DFT results

r2SCAN+U+rVV10 predicts that KCaMoCl6 in P-31c has a nearest neighbours (Mo–Cl) of 2.48 Å, a nearest neighbours (Ca–Cl) of 2.73 Å and a nearest neighbours (K–Cl) of 3.07 Å. r2SCAN+rVV10 predicts that Ag2AlSnTe4 in I-4 has a nearest neighbours (Al–Te) of 2.63 Å, a nearest neighbours (Ag–Te) of 2.76 Å and a nearest neighbours (Sn–Te) of 2.93 Å. r2SCAN gives YFeRhGe2 in I-4m2 a nearest neighbours (Fe–Ge) of 2.45 Å, a nearest neighbours (Rh–Ge) of 2.45 Å and a nearest neighbours (Y–Ge) of 3.13 Å. r2SCAN predicts that CoPtGeAs in P3m1 has a nearest neighbours (Co–As) of 2.37 Å, a nearest neighbours (Co–Ge) of 2.45 Å and a nearest neighbours (Pt–Ge) of 2.54 Å. r2SCAN+U predicts that SrFeIrO5 in P-1 has a nearest neighbours (Fe–O) of 1.85 Å, a nearest neighbours (Ir–O) of 1.92 Å and a nearest neighbours (Sr–O) of 2.44 Å. r2SCAN+rVV10 gives Tl2SnAs2O6 in P-3m1 a nearest neighbours (As–O) of 1.77 Å, a nearest neighbours (Sn–O) of 2.08 Å and a nearest neighbours (Tl–As) of 3.04 Å. r2SCAN+rVV10 predicts that C21H14N2O2 in P-1 has a nearest neighbours (C–H) of 1.08 Å, a nearest neighbours (O–N) of 1.23 Å, a nearest neighbours (C–N) of 1.29 Å and a nearest neighbours (C–C) of 1.36 Å. r2SCAN predicts that LaCoNiAs2 in I-4m2 has a nearest neighbours (Co–As) of 2.35 Å, a nearest neighbours (Ni–As) of 2.35 Å and a nearest neighbours (La–As) of 3.21 Å. r2SCAN predicts that PdCuAs6 in C2/m has a nearest neighbours (As–As) of 2.47 Å, a nearest neighbours (Cu–As) of 2.50 Å and a nearest neighbours (Pd–As) of 2.53 Å. r2SCAN predicts that SrCa2MoN4 in Pbca has a nearest neighbours (Mo–N) of 1.85 Å, a nearest neighbours (Ca–N) of 2.36 Å and a nearest neighbours (Sr–N) of 2.57 Å. r2SCAN predicts that Ni8GeSi2 in Immm has a nearest neighbours (Ni–Si) of 2.31 Å and a nearest neighbours (Ni–Ge) of 2.42 Å. r2SCAN predicts that CuNi2Se4 in Fd-3m has a nearest neighbours (Cu–Se) of 2.37 Å and a nearest neighbours (Ni–Se) of 2.42 Å.